Computed values

formula & case & theory & remark & classical electron capture barrier at charge +1 from the configuration coordinate diagram [eV] & Marcus electron-capture barrier, q = +1 [eV] \\
\hline
m-hafnia & pair made of the hydrogen interstitial and a fluorine substitutional on oxygen ($\mathrm{H_{i}}$–$\mathrm{F_{O}}$), on the O site with 3 Hf neighbours at a mean 2.08 Å, net spin 1 μB at charge +1 and 0 μB at charge 0, in a metastable form at charge +1 & r2SCAN & one charge is never the lowest (negative U); one vibration describes it poorly; such barriers missed their lab check, and real ones can be far lower & 0.15 & 0.22 \\